Simulation summary

RPBE + transition-state theory with r2SCAN vibrations predicts that WSi2 (I4/mmm) (0.2 at.% excess W) (remark: the same calculation in r2SCAN missed its lab check on diffusion in compounds; may not be converged with the cell's size; a lower path may exist) has an E$_a$(W, ⊥ c, 300 °C) for net transport, non-tracer of 1.12 eV, a common logarithm of the basal-plane net-transport diffusivity (not the tracer value) of tungsten in cm²/s at 100 °C of -20.1, a common logarithm of the basal-plane net-transport diffusivity (not the tracer value) of tungsten in cm²/s at 300 °C of -14.8 and a common logarithm of the basal-plane net-transport diffusivity (not the tracer value) of tungsten in cm²/s at 400 °C of -13.4.